With r2SCAN+rVV10 with HSE06 band edges, we obtain for zinc gallate (100) grown on hexagonal copper aluminum oxide (10-10) a valence offset (film less substrate) of -2.44 eV and a conduction offset (film less substrate) of -1.52 eV.